Within DD-PBE0 on HSE06 geometries, the O–vacancy complex (O_N–V_N) in beta-silicon nitride (space group No. 176) (spin-1/2 complex with charge -1 and roughly Cs symmetry, on one N site with 3 bonds to Si averaging 1.73 Å and another with 3 averaging 1.74 Å) is found to have a total spin population on the N atoms of 0.24 electrons, a total spin population on the O atoms of 0.03 electrons and a total spin population on the Si atoms of 0.73 electrons.
Within r²SCAN on HSE06 geometries, Sb at the Si position (Sb_Si) in orthorhombic disilicon dinitride oxide (space group No. 36) (q = 0, S = 1/2, approximately C1 symmetry) is found to have a total spin population on the N atoms of 0.35 electrons, a total spin population on the O atoms of 0.25 electrons, a total spin population on the Sb atoms of 0.38 electrons and a total spin population on the Si atoms of 0.02 electrons.